{"compound": "Ta3Nb", "space_group": "Fm-3m", "method": "PBE", "V/N [Å³/atom]": 18.2}
{"compound": "intermetallic Pd₂Ni₃", "space_group": "C2/m", "method": "PBE", "V/N [Å³/atom]": 12.8}
{"compound": "Ag4BrClI2", "space_group": "I4mm", "method": "PBE+D3(BJ)", "mass per unit volume [g/cm³]": 6.209, "average nearest-neighbor distance [Å]": 2.741, "unit cell dimension a [Å]": 6.321, "cell parameter along the c axis [Å]": 10.72, "mean interatomic distance between chlorine and its 4 nearest neighbouring atoms [Å]": 2.691, "mean interatomic distance between bromine and its 4 nearest neighbouring atoms [Å]": 2.767}
{"compound": "BiSbSe2Te", "system": "neutral Se vacancy (next to 2 Bi and 1 Sb) in a sheet, 20-atom cell", "method": "PBEsol", "EA [eV]": 4.67}
{"compound": "RhCo", "space_group": "R-3m", "system": "(11-20) surface, 5.3 Å film", "method": "CHGNet 0.3.0 (machine-learned potential)", "surface energy [J m-2]": 1.77}
{"compound": "gamma-BrCu", "system": "(110) surface plane, 15.8 Å film", "method": "PW91", "remark": "doubtful: the cells may differ in a second way, such as a distortion that only some of them made, so their differences needn't come from the stated change", "computed band gap Eg [eV]": 1.09, "measured": "bulk BrCu (zincblende, F-43m): band gap 3.1 eV (low-temperature data where available)"}
{"compound": "Mg₂SSe", "space_group": "C2/m", "system": "neutral missing selenium atom (V_Se), under -2.4% of biaxial strain in the (11-20) plane ({110} on the underlying cubic axes), 72-atom cell, from the pure elements", "method": "r2SCAN", "remark": "doubtful: it includes the strain energy of another functional's geometry", "formation energy [eV]": 4.10}
{"compound": "cadmium zinc sulfide CdZnS₂", "space_group": "P4̄m2", "system": "gold substitutional on cadmium (Au_Cd), 1 in 8", "method": "r2SCAN", "energy of substitution [eV]": 2.60}